Calculations on 2H-niobium disulfide (No. 194) with rSCAN (remark: doubtful) yield an electronic density of states near the Fermi level (within about 0.4 eV) of 0.668 states/eV per atom.
Calculations on a Hf-for-Y substitution (20-fold site) in Co<sub>4</sub>YB (No. 191) (1 out of 6) with r²SCAN yield an electronic density of states near the Fermi level (within about 0.4 eV) of 0.794 states/eV per atom, a spin polarisation in the vicinity of the Fermi level of -55.91 % and a largest local magnetic moment (spin contribution) of 1.762 Bohr magnetons.